According to MACE-MPA-0 (machine-learned potential), Sr2PbMgNb2O9 in P-3m1, no. 164 has a formation energy of -2.74 eV/atom.

At the SevenNet-0 (machine-learned potential) level, Sr4AlTaO8 in C2/m, no. 12 shows a formation energy of -3.01 eV/atom.